According to r²SCAN, Ti2Ir3Al in P-3m1, trigonal has a volume of 14.6 Å³ per atom.